First-principles data

2H-tungsten diselenide, selenium monovacancy, 2H polytype, at the measured lattice, charge 0, atom: W with 5 Se at 2.49 to 2.53 Å, 2.5 Å from the defect; PBEsol ΔSCF on r2SCAN geometries (remark: such values missed their lab check, which had only other elements); W 4f core-level shift (CLS) referenced to the ideal bulk crystal -0.01 eV
IGZO (space group P2/m), lithium-on-zinc substitution next to a tungsten-on-indium substitution, Ga and Zn ordered in rows, charge +2, on the In site with 6 O at 2.15 to 2.21 Å, atom: W with 6 O at 1.84 to 2.06 Å, part of the defect; HSE06 ΔSCF on r2SCAN geometries (remark: such values missed their lab check, which had only other elements); W 4f core-level shift with respect to W_Ga in the +3 charge state -0.70 eV